Calculated properties

Cd5Hg2SeTe6 (No. 44) was studied in r²SCAN, where its distance from tellurium to the furthest atom in its first coordination sphere equals 2.849 angstrom.